Calculated properties

Task: estimate the PBE+D3(BJ) result for VSn<sub>3</sub>S<sub>8</sub> [#10] (+1.5% uniaxial deformation along [100]).
Answer: longest distance from S to its first shell of neighbours 2.618 Å and mean transverse strain -0.540 %

Q: What does GGA-PBE give for TaO<sub>2</sub> [#88]?
A: The volume is 11.9 Å³ per atom.